Calculated properties

compound & space group & case & theory & remark & result \\
\hline
amorphous Al₂O₃ with a surface fluorine density of 7.2 nm⁻² & - & surface Al atom (bonded to F and 4 O, and to Cl of the adsorbate; 1.8 Å below the adsorbate-free surface's top heavy atom) beside intact adsorbed SiMe3Cl, adsorption density 0.90 nm⁻² & HSE06 ΔSCF on r2SCAN+rVV10 geometries & its lab check passed, but had no case like this; one small patch, and a learned potential made the glass; the surface is metastable, as it has a lower form & ΔBE(Al 2p3/2) vs. the substrate peak 0.67 eV \\
an isolated pair of neutral Rb and Bi atoms & - & lowest electronic state found, relative to the separate atoms & scalar-relativistic ωB97M-V & not checked against measurements; lacks spin-orbit coupling, which matters here & interatomic potential energy U(r) at r = 1.8 Å 15.09 eV; interatomic potential energy U(r) at r = 2 Å 7.372 eV; interatomic potential energy U(r) at r = 2.2 Å 3.536 eV; interatomic potential energy U(r) at r = 2.4 Å 1.646 eV; interatomic potential energy U(r) at r = 2.6 Å 0.436 eV; interatomic potential energy U(r) at r = 2.8 Å -0.335 eV \\
gaseous tetrakis(tert-butoxo)zirconium (Zr(OtBu)4) & - & Zr atom (bonded to 4 O), isolated molecule & RPBE ΔSCF on r2SCAN+rVV10 geometries & its lab check passed, but lacked some of these elements; less sure for a transition metal in a compound & E_B(Zr 3d5/2) − E_B(Zr 3d5/2 of Zr bonded to 4 Cl in gas-phase ZrCl₄) -2.84 eV \\
glassy InGaZnO₄ & - & Zn atom (neighbours O at 1.92, 1.94, 1.96 and 2.15 Å; nearest metal In at 2.88 Å; 3.4 Å from the defect) at an O vacancy (charge +2; the missing O was bonded to 2 Ga and 1 Zn; nearest metals Zn at 1.8 Å, Ga at 2.2 Å, Ga at 2.3 Å, Zn at 2.9 Å and Zn at 3.4 Å) & r2SCAN ΔSCF & not checked against measurements; a learned potential made the glass; without the cell's charged background, about 0.2 eV higher per unit of positive charge & Zn 2p binding energy relative to the average for zinc in the defect-free film -0.12 eV \\
hydroxylated monoclinic HfO2(-111), with 2.3 terminal OH and 2.3 bridging OH per nm² & - & band of the umbrella of CH3 bonded to Si (3 modes per cell) at the reacting site after the step O-H* + SiMe3Cl → O-SiMe3* + HCl, 1.3 nm² cell & r2SCAN+rVV10 & not checked against measurements; the product may have lower forms & I_IR per cell (E ⊥ surface) 22 km/mol \\
Ni₃Si & Pm3̄m, No. 221 & V_Si–B complex, B coordinated by 12 Ni & r2SCAN+rVV10 on rescaled r2SCAN geometries & not checked against measurements & E_b of interstitial B to the vacancy (no ZPE, E_b > 0 for attraction) 2.36 eV; zero-point-corrected vacancy binding energy E_bind of interstitial B (ZPE from r2SCAN, positive when binding is favorable) 2.47 eV \\
polar orthorhombic (Pca21) ZrO2 with Ge on 6.25% of the cation sites and uncompensated vacancies on 3.12% of the O sites & - & stress-free, one quasi-random Zr30Ge2O62 cell, single domain, axis 1 the long one and 3 along the polarization as counted from fluorite & DFT-LDA & not checked against measurements & elastic stiffness constant C11 304 GPa; elastic stiffness constant C22 312 GPa; elastic stiffness constant C33 287 GPa; elastic stiffness constant C23 80 GPa; elastic stiffness constant C13 62 GPa; elastic stiffness constant C12 99 GPa \\
4H-SiC & - & P substitutional on Si next to a F substitutional on C, 4H polytype, charge +1, spin 1/2, on the hexagonal site of Si and the quasi-cubic site of C, about C1 symmetry, nucleus: Si with 4 C at 1.88 to 1.91 Å, 3.09 Å from the atom with the most spin & PBEsol on HSE06 geometries & - & net spin within the atom's Voronoi cell 0.012 electrons \\
gaseous AgH & - & name: silver monohydride & binary-encounter-Bethe (BEB) theory on Hartree-Fock orbitals with an ωB97M-V threshold & not checked against measurements; Hartree-Fock's electronic state may differ from DFT's & total electron-impact ionization cross section at 70 eV 5.55 Å²; total electron-impact ionization cross section at 100 eV 5.49 Å²; total electron-impact ionization cross section at 200 eV 4.60 Å²; total electron-impact ionization cross section at 500 eV 2.88 Å²; total electron-impact ionization cross section at 1000 eV 1.80 Å² \\
MoC & P6̄m2, No. 187 & Al substitutional on Mo & RPBE on r2SCAN geometries & not checked against measurements & E_sol(Al), μ_Al = E_bulk(Al), μ_Mo = E_bulk(Mo) 2.73 eV \\
LaPdAs & P6₃/mmc, No. 194 & r2SCAN lattice parameters and atomic positions & DFT (PBEsol) & - & average carrier speed at the Fermi level 3.25 ×10⁵ m/s \\
gaseous BeF & - & name: beryllium monofluoride & ωB97M-V//ωB97X-D3(BJ) & not checked against measurements & IE_v 8.96 eV; adiabatic ionisation energy 8.92 eV; E(neutral) − E(anion) with both at the neutral equilibrium geometry 1.10 eV; adiabatic electron affinity 1.14 eV; E(neutral) − E(anion) at the anion's equilibrium geometry 1.17 eV \\
gaseous MoO(Me-amd) & - & name: (N,N'-dimethylacetamidinato)oxomolybdenum & ωB97X-D3(BJ) & - & net atomic charge of molybdenum in the Hirshfeld scheme 0.51 e; net atomic charge of oxygen in the Hirshfeld scheme -0.43 e; Hirshfeld charge on the N,N'-dimethylacetamidinato ligand -0.08 e; net Hirshfeld spin population at the Mo site 2.76; net Hirshfeld spin population at the O site 0.06; Hirshfeld spin population on the N,N'-dimethylacetamidinato ligand 0.18 \\
C at the symmetric (101̄2)[12̄10] tilt GB in Ru (hcp) & - & solute in interstitial positions, 1.46 per nm² of boundary area & r2SCAN + Landauer transport & this method missed its lab check on pure metals' clean boundaries; may not be converged & segregation-induced change in GB specific resistance -0.023 fΩ m²; resistance–area product (RA) 0.521 fΩ m²; mean electron reflection probability 47.6 %; Landauer–Büttiker conductance per unit area 0.9134 ×10¹⁵ S/m² \\
Cu at the Σ9 (221)[1-10] symmetric tilt grain boundary in fcc Al & - & interstitial, 1.04 solute atoms per nm² & PBEsol + Landauer transport & the same calculation in r2SCAN missed its lab check on pure metals' clean boundaries; may not be converged & segregation-induced change in GB specific resistance 0.012 fΩ m²; resistance–area product (RA) 0.358 fΩ m²; mean electron reflection probability 34.3 %; Landauer–Büttiker conductance per unit area 0.9592 ×10¹⁵ S/m² \\
H at the coincidence interface of Ru(0001) with N-terminated WC-type TaN(0001) & - & one solute atom per 1.01 nm², matched at 16:13 surface cells, rotated by 13.9°, TaN strained by 2.2% and 2.2% & r2SCAN meta-GGA & this method missed its lab check; an idealized interface, with no sites tried inside the TaN; the fracture surfaces are metastable & Rice-Wang ΔW_sep per solute, solute retained on the cleaved Ru surface (< 0 embrittling) -0.99 eV; work of separation with solute minus that without, per area (solute on the Ru side of the fracture) -0.16 J m⁻² \\